DFT results

Mg2Cu (space group Fm-3m)
functional: EAM (force field)
remark: without LO-TO splitting
highest zone-center phonon: 229 cm-1

Nb2CoAl3 (space group R-3m)
functional: PBEsol
remark: without LO-TO splitting
highest zone-center phonon: 532 cm-1

PtWHf₂ (space group #123)
functional: BEEF-vdW
remark: without LO-TO splitting
highest zone-center phonon: 172 cm-1

Ag₂Se₃ (space group #71)
functional: PBEsol
remark: without LO-TO splitting
highest zone-center phonon: 184 cm-1

URuAl5 (space group P4/mmm)
functional: MACE-MPA-0 (machine-learned potential)
remark: not the ground state; without LO-TO splitting
highest zone-center phonon: 354 cm-1

C₃₄H₂₈N₄ (space group #12), 1.5 GPa
functional: r2SCAN+D3(BJ)
remark: without LO-TO splitting
highest zone-center phonon: 3249 cm-1

VZr₄B₃N₂ (space group #166)
functional: PET-OMat-S (machine-learned potential)
remark: without LO-TO splitting
highest zone-center phonon: 626 cm-1

CuTa2Sb3 (space group P-4m2)
functional: MACE-MPA-0 (machine-learned potential)
remark: without LO-TO splitting
highest zone-center phonon: 180 cm-1

CuAuSb (space group #216)
functional: PBEsol
remark: without LO-TO splitting
highest zone-center phonon: 155 cm-1

SnCoRhBaSi (space group #44)
functional: SevenNet-0 (machine-learned potential)
remark: without LO-TO splitting
highest zone-center phonon: 367 cm-1

BiLuMg₂O₆ (space group #146)
functional: PBEsol
remark: without LO-TO splitting
highest zone-center phonon: 605 cm-1

MoCr4Mg (space group F-43m)
functional: HSE06
remark: without LO-TO splitting
highest zone-center phonon: 376 cm-1

SnCo₂Mg (space group #123)
functional: PBEsol
remark: without LO-TO splitting
highest zone-center phonon: 335 cm-1

Cu₄AgCo₃ (space group #8)
functional: PET-OMat-S (machine-learned potential)
remark: without LO-TO splitting
highest zone-center phonon: 268 cm-1

K₂TeCl₄I₂ (space group #87)
functional: PBEsol
remark: without LO-TO splitting
highest zone-center phonon: 261 cm-1

Cu₄AgNi₂ (space group #44)
functional: PET-OMat-S (machine-learned potential)
remark: without LO-TO splitting
highest zone-center phonon: 254 cm-1

bromoform (CHBr₃) (space group #173), 3 GPa
functional: rVV10
remark: without LO-TO splitting
highest zone-center phonon: 3084 cm-1

SnIn₂Pd₄Ca (space group #166)
functional: PET-OMat-S (machine-learned potential)
remark: without LO-TO splitting
highest zone-center phonon: 210 cm-1

C₁₀H₆Al₂F₄N₄ (space group #12)
functional: rVV10
remark: without LO-TO splitting
highest zone-center phonon: 3341 cm-1

AuAg4In (space group Cmmm)
functional: PET-OMat-S (machine-learned potential)
remark: without LO-TO splitting
highest zone-center phonon: 145 cm-1

Hf₂N₂BrI (space group #25)
functional: rev-vdW-DF2
remark: without LO-TO splitting
highest zone-center phonon: 670 cm-1

LaGaOSe2 (space group P4/nmm)
functional: MACE-MPA-0 (machine-learned potential)
remark: without LO-TO splitting
highest zone-center phonon: 436 cm-1

BiAlTe (space group #36)
functional: PET-OMat-S (machine-learned potential)
remark: without LO-TO splitting
highest zone-center phonon: 338 cm-1

Ru3PtNi2 (space group Pmma)
functional: SevenNet-0 (machine-learned potential)
remark: without LO-TO splitting
highest zone-center phonon: 239 cm-1

PbCo₂V (space group #225)
functional: r²SCAN
remark: without LO-TO splitting
highest zone-center phonon: 201 cm-1

C4H12AgN2O6 (space group C2/c)
functional: r2SCAN+D3(BJ)
remark: without LO-TO splitting
highest zone-center phonon: 3487 cm-1

RhLaMg₂ (space group #63)
functional: PET-MAD-S 1.6 (machine-learned potential)
remark: without LO-TO splitting
highest zone-center phonon: 267 cm-1

AlB2-type CrB₂
functional: BEEF-vdW
remark: doubtful; without LO-TO splitting
highest zone-center phonon: 922 cm-1

Al₂Cu₃CoHf₂ (space group #156)
functional: HSE06
remark: without LO-TO splitting
highest zone-center phonon: 342 cm-1

In₄CoLa (space group #63)
functional: SevenNet-l3i5 (machine-learned potential)
remark: without LO-TO splitting
highest zone-center phonon: 176 cm-1

Sr₄GeSeCl₂ (space group #10)
functional: PBEsol
remark: without LO-TO splitting
highest zone-center phonon: 175 cm-1

Hg₂BeSSe₂ (space group #44)
functional: r²SCAN
remark: without LO-TO splitting
highest zone-center phonon: 477 cm-1